HSE06 run on monoclinic NaLiMn3Te4 [Cm] finished: magnetization M = 1.67 μB/atom
PBEsol run on orthorhombic CsBF4 (010) surface [Pnma], 8.7 Å film finished: surface energy per unit area = 0.15 J/m2
LDA run on orthorhombic Pd2In (010) surface [Pnma], 10.4 Å film finished: near-Fermi-level density of states (DOS, window half-width ≈ 0.2 eV) = 0.422 states/eV per atom
MACE-MPA-0+D3(BJ) (machine-learned potential) run on monoclinic Li2ScSbS4 [P2/m] finished: bulk modulus B_0 = 59 GPa